* orthorhombic CoAlIr$_4$Pt$_6$ (space group Amm2, #38): r2SCAN+rVV10 (remark: not the ground state) net magnetic moment μ 0.45 μ_B/atom
* monoclinic ordered Cd$_{0.75}$Hg$_{0.25}$Se (space group Pm, #6), neutral antisite Cd on the Hg sublattice ($\mathrm{Cd_{Hg}}$), under -1.2% of biaxial strain in the (100) plane ({0001} on the underlying hexagonal axes), 32-atom cell, from the pure elements: optB88-vdW (remark: doubtful: it includes the strain energy of another functional's geometry) defect formation enthalpy ΔH$_f$ -1.02 eV
* tetragonal FeCaC (space group P4/nmm, #129): mBEEF calculated band gap E$_g$ 0.00 eV
* rhombohedral GdKTe$_2$ (space group R$\bar{3}$m, #166), (11$\bar{2}$0) surface, 8.9 Å film: PBEsol conduction band minimum below the vacuum level 3.70 eV
* cubic Ir$_3$Cr (space group Pm$\bar{3}$m, #221), (111) surface, 6.5 Å film: BLYP (remark: doubtful: it includes the strain energy of another functional's geometry) γ$_{surf}$ 1.97 J m-2
* orthorhombic MgCa$_2$PAs (space group Cmc2$_1$, #36): PBEsol average high-frequency dielectric constant 8.786, isotropically averaged refractive index n(λ → ∞) 2.964
* Ba2ZnBi2 (space group Ibam): SG4 (remark: doubtful: the gap is so narrow that the bands may be crossed or inverted) calculated minimum direct band gap 0.335 eV
* tetragonal NiLaSiN (space group P4/nmm, #129), (100) surface, 5.7 Å film: optB86b-vdW electronic density of states near the Fermi level (within about 0.2 eV) 0.483 states/eV per atom
* tetragonal SnAg$_2$Mg (space group P4/mmm, #123), neutral C interstitial defect ($\mathrm{C_{i}}$), 32-atom cell, from the pure elements: r2SCAN+SOC (remark: doubtful: it includes the strain energy of another functional's geometry) defect formation enthalpy ΔH$_f$ 3.40 eV
* tetragonal InV$_2$ (space group I4/mmm, #139), (110) surface, 4.5 Å film: PBEsol vacuum work function 4.58 eV
* cubic PdFe$_{15}$ (space group Pm$\bar{3}$m, #221), neutral vacant Fe site ($\mathrm{Va_{Fe}}$) (site 2 of 4), 32-atom cell, Fe-rich: PET-OMat-S (machine-learned potential) defect formation enthalpy ΔH$_f$ 2.06 eV
* trigonal GeSb4Te7, Lu substituting for Sb (site 1 of 2), 1 in 12: optB88-vdW (remark: doubtful: it includes the strain energy of another functional's geometry) substitution energy -3.00 eV
* rhombohedral AlZnSrBa (space group R3m, #160), (11$\bar{2}$0) surface, 8.9 Å film: HSE12 calculated band gap E$_g$ 0.00 eV
* tetragonal Pd$_5$Sc$_4$Y (space group P4/mmm, #123), (110) surface, 9.4 Å film: HSE06 vacuum work function 3.39 eV
* La6In2CO (space group Fm-3m), Sc substituting for In, 1 in 8: LDA electronic density of states near the Fermi level (within about 0.4 eV) 0.707 states/eV per atom
* tetragonal InPd$_2$Mg (space group P4/mmm, #123): r2SCAN elastic-constant Debye temperature T$_D$ 248.1 K
* trigonal NiCo$_4$Fe (space group P3m1, #156), (11$\bar{2}$0) surface, 4.9 Å film: HSE12 calculated band gap E$_g$ 0.00 eV
* SrAl4O7 (space group C2/c), H substituting for O (site 1 of 4), 1 in 28: r2SCAN+D3(BJ) substitution energy 7.75 eV
* tetragonal ZnAgY$_4$ (space group P4/mmm, #123), (101) surface, 10.2 Å film: HSE06 calculated band gap E$_g$ 0.00 eV
* monoclinic ordered In$_{0.5}$GaAl$_{0.5}$S$_3$ (space group C2/c, #15), (001) surface, 12.4 Å film: LDA conduction band minimum below the vacuum level 4.90 eV
* orthorhombic VZn$_2$O$_4$ (space group Imma, #74), Ga-for-Zn substitution ($\mathrm{Ga_{Zn}}$) (6-fold site), 1 in 8: r2SCAN50 calculated HOMO-LUMO gap 0.000 eV, total spin moment m$_s$ of the cell 5 μ_B, max. atomic spin moment m$_s$ 1.090 μ_B
* tetragonal PtRh$_2$ScB (space group P4/mmm, #123), neutral antisite Rh on the Pt sublattice ($\mathrm{Rh_{Pt}}$), 30-atom cell: HSE03 electronic density of states near the Fermi level (within about 0.4 eV) 0.278 states/eV per atom
* tetragonal Pd$_2$La$_2$Mg (space group P4/mbm, #127), neutral vacant Pd site ($\mathrm{Va_{Pd}}$), 30-atom cell: r2SCAN electronic density of states near the Fermi level (within about 0.4 eV) 0.705 states/eV per atom
* monoclinic La$_2$CaSe$_4$ (space group P2/m, #10), neutral vacant Ca site ($\mathrm{Va_{Ca}}$), 28-atom cell, from the pure elements: PBEsol defect formation enthalpy ΔH$_f$ 6.01 eV
* monoclinic Al$_3$In$_4$Sb$_7$ (space group Cm, #8): PBE0 calculated widest band gap in the vicinity of the Fermi level 1.481 eV, calculated HOMO-LUMO gap 1.481 eV
* orthorhombic SnHgCu$_2$Se$_2$Te$_2$ (space group Fmm2, #42): r2SCAN electronic density of states near the Fermi level (within about 0.4 eV) 0.165 states/eV per atom
* 2H-niobium diselenide (space group P6$_3$/mmc, #194), S-for-Se substitution ($\mathrm{S_{Se}}$), 1 in 16: MACE-MPA-0 (machine-learned potential) (remark: doubtful: it includes the strain energy of another functional's geometry) substitution energy -0.14 eV
* tetragonal BiGa$_2$Ir$_4$Nb$_4$Sb (space group I$\bar{4}$, #82): LDA (remark: doubtful: it includes the strain energy of another functional's geometry) heat of formation -0.45 eV atom⁻¹
* trigonal Al$_6$PAs$_3$Sb$_2$ (space group P3m1, #156), neutral vacant Sb site ($\mathrm{Va_{Sb}}$) (site 1 of 2), 48-atom cell, from the pure elements: r2SCAN+D4 (remark: doubtful) defect formation enthalpy ΔH$_f$ 3.28 eV
* TiSiO4 (space group P21/c), (001) surface, 9.5 Å film: HISS (remark: doubtful: it includes the strain energy of another functional's geometry) γ$_{surf}$ 1.30 J m-2
* monoclinic Nb$_2$PtS$_4$Se$_2$ (space group C2/m, #12), neutral antisite Pt on the S sublattice ($\mathrm{Pt_{S}}$) (next to 3 Nb), 27-atom cell: HSE06 electronic density of states near the Fermi level (within about 0.4 eV) 0.100 states/eV per atom
* cubic Be$_3$MgPo$_4$ (space group P$\bar{4}$3m, #215): PET-MAD-S 1.6 (machine-learned potential) shear modulus (VRH average) 22.01 GPa, Young's modulus (Voigt–Reuss–Hill average) 56.13 GPa, largest normal-mode wavenumber at the simulation cell's Brillouin-zone center 422.6 cm^-1, ΔH$_{mix}$ relative to BePo (F$\bar{4}$3m) and MgPo (F$\bar{4}$3m) 57.41 meV per atom, Voigt-Reuss-Hill Poisson ratio ν$_{VRH}$ 0.275, v$_L$ (polycrystal) 3.276 km/s